DFT-r2SCAN run on ordered Na0.5Li0.5N3 (C2/m, #12) finished: magnetization M = 0.00 μB per atom
r2SCAN+D4 run on (C2H6O2Se)(CH4O2Se) (P1, #1) finished: magnetization M = 0.00 μB per atom
r2SCAN+rVV10 run on V2O5 (C2/m, #12) finished: magnetization M = 0.00 μB per atom
DFT-r2SCAN run on Zr2BeSiS (P-6m2) finished: magnetization M = 0.00 μB per atom